Task: estimate the Stillinger-Weber (force field) result for ordered HgS<sub>0.25</sub>Se<sub>0.75</sub> (P3m1, #156).
Answer: bulk modulus 55 GPa

Q: What does GGA-PBEsol give for SnHf<sub>2</sub>N (R3m, #160)?
A: The formation energy per atom is -1.14 eV atom⁻¹.

Task: estimate the GGA-PBEsol result for ordered Cd<sub>0.4</sub>Zn<sub>0.6</sub>S<sub>0.6</sub>Se<sub>0.4</sub> (R3m, #160).
Answer: bulk modulus 64 GPa

Task: estimate the HISS result for Pd9In2Sn (P-3m1).
Answer: transverse wave speed c<sub>T</sub> in a polycrystalline solid 2.090 km/s and θ<sub>D</sub> from the mean sound velocity 278.5 K

Q: What does vdW-DF-cx give for S₄VW (Amm2) (lattice fixed to that of NbWS₄)?
A: The calculated band gap is 0.00 eV.

Task: estimate the r²SCAN result for ordered CaSe<sub>0.5</sub>S<sub>0.5</sub> (R-3m, #166).
Answer: unit-cell parameter a 4.110 Å, c-axis length 20.16 Å, calculated density 3.229 g/cm³, average nearest-neighbour interatomic distance 2.891 Å and average bond length from S to its 6 closest atoms 2.874 Å

Q: What does DD-PBE0 give for ordered CaInI<sub>1.5</sub>Cl<sub>1.5</sub> (Cm, #8)?
A: The calculated band gap is 4.28 eV.

Task: estimate the DD-r2SCANH+SOC result for Hf<sub>2</sub>GeS<sub>4</sub>Se<sub>2</sub> (Cm, #8) (constrained to the Hf<sub>2</sub>ZrS<sub>4</sub>Se<sub>2</sub> lattice).
Answer: calculated band gap 0.98 eV

Task: estimate the r²SCAN result for CdGaSbS (R3m).
Answer: Γ-point frequency of the computational cell's topmost phonon branch 303.8 cm^-1

Task: estimate the r²SCAN result for PdTa (P4/mmm, #123).
Answer: softest optical mode frequency at q = 0 (negative if unstable) 126.2 cm^-1

Task: estimate the HISS result for Ni<sub>2</sub>VSi<sub>3</sub> (P-4m2, #115) (remark: without LO-TO splitting).
Answer: top zone-centre optical mode 403 cm^-1

Q: What does HSE give for Al<sub>2</sub>GaYN<sub>4</sub> (Pmm2, #25) (under uniaxial strain of +2.4% in the [010] direction)?
A: The calculated minimum direct band gap is 3.606 eV, the energy relative to the unstrained structure is 2.770 meV atom⁻¹ and the applied uniaxial stress (σ > 0 for tension) is 2.890 GPa.

Task: estimate the HSE result for CoRuHfSi (F-43m, #216) (remark: without LO-TO splitting).
Answer: top zone-centre optical mode 244 cm^-1

Task: estimate the GGA-PBEsol result for HfGeSe<sub>4</sub> (I4<sub>1</sub>/a, #88) (under uniaxial strain of -1.2% in the [100] direction).
Answer: density of states within about 0.4 eV of the Fermi energy 0.274 states/eV per atom, energy relative to the unstrained structure 0.881 meV atom⁻¹ and applied uniaxial stress (σ > 0 for tension) -1.075 GPa

Task: estimate the HSE result for WNi4 (I4/m) (+2% uniaxial strain along [100]).
Answer: calculated band gap 0.00 eV

Q: What does optB86b-vdW give for Ba<sub>4</sub>AsBrCl<sub>4</sub> (Cm, #8) (remark: doubtful: it includes the strain energy of another functional's geometry)?
A: The energy of mixing ΔE<sub>mix</sub> (reference states: Ba<sub>4</sub>AsBr<sub>5</sub> and Ba<sub>4</sub>AsCl<sub>5</sub>, both in space group Immm) is 2.780 meV atom⁻¹.